crystal; space group; system; functional; calculated energy gap [eV]; measured
monoclinic ZrSnO4; C2, #5; (001) plane strained biaxially by +1%; LDA; 2.51; -
IrHf2NbO8; Cmm2; -; LDA; 0.33; -
KF; Fm-3m; -; PBE+D3(BJ); 6.17; band gap = 11.0 eV
monoclinic Pb4Zn2SeTe5; Pm, #6; -1% axial strain in the [100] direction; PBE0@PBE; 1.61; -